DFT results

rev-vdW-DF2 gives BBB adsorbed on the Ir (211) facet a d_min(B–Ir), adsorbate B to surface Ir of 2.14 Å and an adsorbate B–B bond length of 1.63 Å.